- monoclinic TlBr2I [C2/m], Se-for-Br substitution (Se_Br), 1 out of 16: HSE06 computed largest spacing between adjacent energy levels near the Fermi level 0.946 eV, cell spin magnetic moment 1 Bohr magnetons, largest local spin magnetic moment μ_spin 0.450 Bohr magnetons
- rhombohedral La2SbSe [R-3m], (11-20)-oriented surface, 6.6 Å thick film: SevenNet-0 (machine-learned potential) specific surface energy 0.78 J/m2
- A15 Cr3Rh [Pm-3n], Hf substituting for Rh, 25% Hf: HSE06 density of electronic states g(E) within roughly 0.4 eV on either side of the Fermi level 0.837 states/eV per atom
- orthorhombic VMoB2 [Pmc2_1]: HSE06 volume per atom 9.5 Å3/atom
- Sc2BiSbTe6 [Cm], neutral Sc interstitial, 30-atom cell, from the pure elements: SCAN+rVV10 (remark: doubtful: it includes the strain energy of another functional's geometry) E_form -1.56 eV
- Ta3NbCo12 [P-6m2]: PBEsol length of lattice vector a 5.102 Å, c lattice constant 8.196 Å
- trigonal In3PSb2 [P-3m1], S-for-P substitution (S_P), 1 out of 4: HSE06 density of electronic states g(E) within roughly 0.4 eV on either side of the Fermi level 0.402 states/eV per atom
- monoclinic In2ZrTe3 [C2/m], (010)-oriented surface, 19.2 Å thick film: LDA computed band-gap energy 0.00 eV